Computed values

aluminum nitride, Ti substituting for Al adjacent to Zn substituting for Al, charge +1, spin 1/2, about Cs symmetry, nucleus: N with 3 Al at 1.85 to 1.88 Å and 1 Zn at 1.95 Å, 3.29 Å from the atom with the most spin, mean of 2 alike by DD-PBE0 on HSE06 geometries → isotropic hyperfine parameter A_iso of ¹⁴N 2.71 MHz, ¹⁴N dipolar HFCC A_dip (A∥ = A_iso + 2A_dip) 3.64 MHz, CQ(¹⁴N) 1.14 MHz, site spin magnetisation (Voronoi-cell integration) 0.068 electrons
c-boron nitride, Mn substituting for B, charge -1, spin 5/2, about Td symmetry, nucleus: N with 4 B at 1.56 to 1.59 Å, 3.0 Å from the atom with the most spin, mean of 12 alike by DD-PBE0 on HSE06 geometries → isotropic hyperfine parameter A_iso of ¹⁴N 0.43 MHz, ¹⁴N dipolar HFCC A_dip (A∥ = A_iso + 2A_dip) 0.22 MHz, CQ(¹⁴N) -0.20 MHz, site spin magnetisation (Voronoi-cell integration) 0.007 electrons